First-principles data

Crystal; Space group; System; lab value; Theory; Remark; Result
BeCd3Se2Te2; Fmm2; -; -; HSE06; doubtful: it includes the strain energy of another functional's geometry; formation energy -0.6 eV/atom
BaSrSeSO8; P3m1; +1% biaxial strain in the (10-10) plane, other dimensions held; -; mTASK; -; computed smallest direct gap 6.469 eV
MgO2Zn; P3m1; -2% biaxial strain in the (0001) plane; -; rigid-ion Morse (force field); -; "energy relative to the unstrained cell 5.081 meV/atom; mean in-plane stress, positive in tension -3.580 GPa"
NbTaW2; Fm-3m; -; -; HISS; -; bulk modulus 271 GPa
S2Se4TiZr2; C2/m; -; -; LDA; -; formation energy -1.4 eV/atom
BeSe4Zn3; P-43m; -; -; M08-HX; -; computed band gap 5.5 eV
Ba2LaO6Ru; P-1; -0.5% biaxial strain in the (100) plane; -; TASK; not the ground state; net magnetic moment 0.3 μB/atom
Hg3Pt2Sr; P6/mmm; +2.25% shear strain between [0001] and [11-20]; -; BLYP; -; "density of states within about 0.2 eV of the Fermi level 0.411 states/eV per atom; energy relative to the unstrained cell 0.747 meV/atom; shear stress 0.401 GPa"
weberite-type La3TaO7; Cmcm; -1% uniaxial strain along [100]; unstrained La3TaO7 (orthorhombic weberite, Cmcm): band gap = 4.6 eV; evGW0@r2SCAN; -; computed band gap 5.7 eV
ZnSiN2; I-42d; +2% biaxial strain in the (110) plane; -; HSE06; -; "lattice constant a 4.468 Å; lattice constant c 8.454 Å; density 4.784 g/cm³; mean distance to the nearest neighbour 1.828 Å; shortest distance from Si to its first shell of neighbours 1.755 Å; longest distance from Si to its first shell of neighbours 1.764 Å"
Au2S3SeSiSr; P1; -; -; HSE06; -; bulk modulus 21 GPa
Al3AsBP3; Pmm2; +1.5% biaxial strain in the (001) plane; -; PBEsol; doubtful; static dielectric constant 12
GeSn; P-6m2; +0.75% uniaxial strain along [0001]; -; MS0; -; computed band gap 0.0 eV
Cu2NiSn2; P-6m2; on the lattice of PdCu2Sn2; -; HSE12s; -; lowest optical phonon at the zone centre (negative if imaginary) 67.83 cm⁻¹
AgCu6Ge; P-6m2; -; -; PBEsol; -; formation energy 0.0 eV/atom
C2CuK; P4/mmm; -; -; HSE06; -; computed band gap 3.0 eV